TPSS gives an Al atom occupying a Ge lattice site (next to 1 Ge and 3 Si) in ordered Sn0.125Ge0.25Si0.625 (P3m1, trigonal) (1 in 8) a density of states within about 0.4 eV of the Fermi level of 0.089 states/eV per atom.
r2SCAN meta-GGA predicts that SnIn3Cu4 (Pmm2, orthorhombic) has a density of states within about 0.4 eV of the Fermi level of 0.315 states/eV per atom.
optB88-vdW gives a P atom occupying a Te lattice site (site 4 of 4) in ordered W0.5Mo0.5Te2 (P2_1/m, monoclinic) (3.12% P) a density of states within about 0.4 eV of the Fermi level of 0.330 states/eV per atom.
revTPSS predicts that an Au atom occupying a Ni lattice site in C15b Ni4MgCa (1 in 16) has a density of states within about 0.4 eV of the Fermi level of 0.868 states/eV per atom.
DFT (PBE) gives ZrZn4P2As2 (P4/mmm, tetragonal) a density of states within about 0.4 eV of the Fermi level of 0.171 states/eV per atom.
DFT-LDA gives O substituting for N in MoN (P63/mmc) (6.25% O) a density of states within about 0.4 eV of the Fermi level of 0.480 states/eV per atom.
DFT-LDA gives a Ni atom occupying a Cu lattice site in theta-CuAl2 (I4/mcm, tetragonal) (1 in 8) a density of states within about 0.4 eV of the Fermi level of 0.356 states/eV per atom.
PBE+D3(BJ) predicts that a neutral Ta-on-Te antisite (next to 3 Ta) in TiTaTe4 (P-3m1) (24-atom cell) has a density of states within about 0.4 eV of the Fermi level of 0.583 states/eV per atom.
DFT (PBE) gives a neutral W antisite on the Ta site (site 2 of 2) in WTa2C3 (P2_1/m, monoclinic) (24-atom cell) a density of states within about 0.4 eV of the Fermi level of 0.393 states/eV per atom.
r2SCAN meta-GGA gives RhCo (P-6m2) (under +2% of biaxial strain in the (0001) plane) a density of states within about 0.4 eV of the Fermi level of 0.838 states/eV per atom, a spin polarisation near the Fermi level of -45.33 % and a largest spin moment on one atom of 2.193 μB.
LAK gives O substituting for N (site 3 of 4) in Hf5Zr2N7 (Immm) (14.3% O) a density of states within about 0.4 eV of the Fermi level of 0.315 states/eV per atom.
r2SCAN meta-GGA predicts that Nb3C2I (P-3m1, trigonal) has a density of states within about 0.4 eV of the Fermi level of 0.439 states/eV per atom.
DFT-LDA predicts that a neutral In antisite on the Ga site in GaInBAs3 (P3m1, trigonal) (24-atom cell) has a density of states within about 0.4 eV of the Fermi level of 0.076 states/eV per atom.
DFT-LDA gives I substituting for Te (site 1 of 8) in Ti2WMoTe8 (P3m1) (1 in 24) a density of states within about 0.4 eV of the Fermi level of 0.439 states/eV per atom.
rev-vdW-DF2 gives a Sb atom occupying a Te lattice site (site 3 of 3) in WNbSTe3 (P3m1, trigonal) (1 in 12) a density of states within about 0.4 eV of the Fermi level of 0.472 states/eV per atom.
RPBE+D3 predicts that a neutral vacancy on the Bi sublattice in InGaAsBi (Pmm2, orthorhombic) (under +2.4% of biaxial strain in the (100) plane ({100} on the underlying tetragonal axes), 32-atom cell) has a density of states within about 0.4 eV of the Fermi level of 0.206 states/eV per atom.
r2SCAN meta-GGA predicts that ZrHfCN (R3m, rhombohedral) has a density of states within about 0.4 eV of the Fermi level of 0.223 states/eV per atom.
DFT (PBEsol) gives V2NbC3 (Immm, orthorhombic) a density of states within about 0.4 eV of the Fermi level of 0.524 states/eV per atom, a Drude plasma energy (mean over directions) of 5.916 eV, a resistivity times mean free path, ρλ (mean over directions) of 7.236 10⁻¹⁶ Ω m² and an energy of mixing from NbC and VC in the Fm-3m structure of 58.35 meV/atom.
DFT (PBE) gives a neutral C vacancy in Ti2AlC MAX phase (P63/mmc) (32-atom cell) a density of states within about 0.4 eV of the Fermi level of 0.506 states/eV per atom.
DFT-LDA predicts that AlGaNAs (P3m1, trigonal) has a density of states within about 0.4 eV of the Fermi level of 0.091 states/eV per atom.
DFT (PBE) predicts that a neutral Pt vacancy in RhPt2 (P-3m1) (under +1.5% of biaxial strain in the (0001) plane ({111} on the underlying cubic axes), 27-atom cell) has a density of states within about 0.4 eV of the Fermi level of 1.605 states/eV per atom.
DFT (PBE) predicts that A7 antimony (remark: doubtful) has a density of states within about 0.4 eV of the Fermi level of 0.206 states/eV per atom.
r2SCAN+SOC gives a Ge atom occupying a Si lattice site (next to 2 Si and 4 Ti) in WTi3Si8 (C2, monoclinic) (1 in 24) a density of states within about 0.4 eV of the Fermi level of 0.379 states/eV per atom.
DFT-LDA gives a neutral Se antisite on the S site (next to 3 Zr) in PtZrS2Se2 (P3m1, trigonal) (24-atom cell) a density of states within about 0.4 eV of the Fermi level of 0.130 states/eV per atom.
DFT-LDA gives Zr3S2Se2Te2 (C2) a density of states within about 0.4 eV of the Fermi level of 0.194 states/eV per atom.
DFT (PBE) gives palladium diselenide (Pa-3, cubic) a density of states within about 0.4 eV of the Fermi level of 0.580 states/eV per atom.
DFT (PBEsol) gives MoCSi (I4mm, tetragonal) a density of states within about 0.4 eV of the Fermi level of 0.405 states/eV per atom.
DFT (PBE) gives CoFe4 (R-3m, rhombohedral) (remark: doubtful) a density of states within about 0.4 eV of the Fermi level of 0.681 states/eV per atom.
r2SCAN meta-GGA gives WSiGe (Pmmn, orthorhombic) a density of states within about 0.4 eV of the Fermi level of 0.162 states/eV per atom.
DFT-LDA predicts that neutral interstitial Sb in ordered InP0.5Sb0.5 (R3m, rhombohedral) (28-atom cell) has a density of states within about 0.4 eV of the Fermi level of 0.136 states/eV per atom.
DFT (PBE) gives epsilon-dititanium nitride (P4_2/mnm, tetragonal) a density of states within about 0.4 eV of the Fermi level of 0.526 states/eV per atom.
DFT (PBEsol) predicts that Mo3SiC4 (P-43m) has a density of states within about 0.4 eV of the Fermi level of 0.661 states/eV per atom.